Calculated properties

Within optB88-vdW//rev-vdW-DF2, CH₃CH₂CH₂CH₂ adsorbed on Al/Cu-terminated η2-CuAl(001) (axes b < c < a) (remark: the same calculation in rev-vdW-DF2 missed its lab check) is found to have a formation energy ΔE_f with respect to gaseous CH₄ and H₂ of 1.63 eV. Within HSE06 (relaxed in HSE06), F-doped amorphous In-Zn-O (one F_O, In:Zn = 1:5) (replacing O that was bonded to Zn at 1.96, 1.99, 2.01 and 2.09 Å, Fermi energy at the conduction band edge, with respect to ½F₂ and ½O₂) (remark: a learned potential made the glass; not checked against measurements; one site in one model; includes a lasting rearrangement of the glass) is found to have a formation energy in charge state +1 of -1.76 eV. interstitial O near the SiO₂/4H-SiC interfaces on both polar faces (2.2 Å into the 4H-SiC from interface 2, the C face, (000-1), of 4H-SiC against SiO2, bonded to 3 Si at charge +2, bonded to 1 C + 2 Si at charge -2, Fermi level at the VBM of 4H-SiC, against O2 molecules) was studied in r2SCAN (remark: one site in one model; involves a charge that breaks a bond of the interface's own; not checked against measurements), where its defect formation energy in charge state -1 equals 1.98 eV and its defect formation energy in charge state -2 equals 4.56 eV. Within optB88-vdW//rev-vdW-DF2, the CCCCC adsorbate on the CoAl(110) slab with mixed Al–Co termination and a pre-existing I adlayer of 3.3 atoms/nm² (0.91 nm² of surface per periodic cell) (remark: the same calculation in rev-vdW-DF2 missed its lab check on clean surfaces) is found to have a formation energy ΔE_f with respect to gaseous CH₄ and H₂ of 9.28 eV and a ΔE_ads relative to the clean surface (positive = weaker adsorption) of 0.89 eV. Within r2SCAN, an O vacancy near the interface of SiO2 on Ge(001) (5.3 Å into the amorphous SiO2 from interface 2, at a site bonded to 2 Si, Fermi level at the VBM of Ge, against O2 molecules) (remark: one site in one model; not checked against measurements) is found to have a defect formation energy in charge state +2 of 9.22 eV, a defect formation energy in charge state +1 of 8.28 eV and a defect formation energy in charge state 0 of 5.21 eV. Within HSE06, arsenic vacancy near the interface of (110)-oriented In₀.₅Ga₀.₅As with Al₂O₃ (3.1 Å into the In0.5Ga0.5As from interface 1, the upper (110) face of In0.5Ga0.5As against Al2O3, at a site bonded to 2 Ga + 2 In, Fermi level at the VBM of In0.5Ga0.5As, against grey As) (remark: one site in one model; not checked against measurements) is found to have a defect formation energy in charge state +3 of 1.66 eV and a defect formation energy in charge state +2 of 1.67 eV. Within r²SCAN+rVV10//rev-vdW-DF2, CHCH(CH)O on Rh(100) (remark: the same calculation in rev-vdW-DF2 missed its lab check) is found to have a formation energy taking CH₄(g), H₂O(g) and H₂(g) as reference states of 3.81 eV. Within RPBE//rev-vdW-DF2, surface fragment Al(Me-amd)(C₂H₅) on the Al/Ru-terminated (110) face of RuAl (Me-amd: N,N'-dimethylacetamidinate) (remark: the same calculation in rev-vdW-DF2 missed its lab check) is found to have an energy of formation from Al(s), CH₄(g), NH₃(g) and H₂(g) of 5.40 eV. adsorbed Hf(HCl)(NH)Cl on Hf/N-terminated HfN(100) was studied in RPBE//rev-vdW-DF2 (remark: the same calculation in rev-vdW-DF2 missed its lab check), where its energy of formation from Hf(s), HCl(g), NH₃(g) and H₂(g) equals -2.56 eV. Within optB88-vdW//rev-vdW-DF2, SiHI₂ on the Ni/Si-terminated (111) surface of NiSi at an initial PF₃ coverage of 2.6 nm⁻² (1.16 nm² of surface per periodic cell) (remark: the same calculation in rev-vdW-DF2 missed its lab check on clean surfaces; an adsorbed state may be short-lived) is found to have a formation energy taking HI(g), SiH₄(g) and H₂(g) as reference states of -2.57 eV and a ΔE_ads relative to the clean surface (positive = weaker adsorption) of 0.23 eV. CFO on Ir(100) was studied in RPBE//rev-vdW-DF2 (remark: the same calculation in rev-vdW-DF2 missed its lab check), where its formation energy ΔE_f with respect to gaseous H₂O, CH₄, HF and H₂ equals 1.97 eV. Within rev-vdW-DF2, the H adatom on Si-terminated tetragonal MoSi₂(112) at an initial Br coverage of 6.5 nm⁻² (1.24 nm² of surface per periodic cell) (remark: this method missed its lab check on clean surfaces; the surface itself rearranges; the layer has a lower arrangement that the search missed) is found to have an E_f [reference species: H₂(g)] of -0.18 eV and a ΔE_ads relative to the clean surface (positive = weaker adsorption) of 0.35 eV. AlH(CH₃)/F-covered γ-TiAl(110) (Al-terminated, 17.5 F/nm²) (1.37 nm² of surface per periodic cell) was studied in rev-vdW-DF2 (remark: this method missed its lab check on clean surfaces; the surface itself rearranges; the layer rearranges into a lower form than its reference; the search may have missed a lower arrangement of the layer; may include a further rebuilding of the surface), where its formation energy using bulk aluminum and the gas-phase CH₄ molecule as references equals 0.08 eV. Within r²SCAN+rVV10//rev-vdW-DF2, atomic N on Me-amd-precovered (3.1 nm⁻²) Ru(0001) (1.59 nm² cell, Me-amd: N,N'-dimethylacetamidinate) (remark: the same calculation in rev-vdW-DF2 missed its lab check on clean surfaces) is found to have a formation energy ΔE_f with respect to gaseous NH₃ and H₂ of -0.26 eV. Within rev-vdW-DF2, AlH on Al-terminated NiAl(100) (remark: this method missed its lab check) is found to have a formation energy using bulk aluminum and the gas-phase H₂ molecule as references of -0.77 eV. AlH on θ-CuAl₂(101), Al/Cu termination was studied in optB88-vdW//rev-vdW-DF2 (remark: the same calculation in rev-vdW-DF2 missed its lab check), where its formation energy using bulk aluminum and the gas-phase H₂ molecule as references equals 0.04 eV.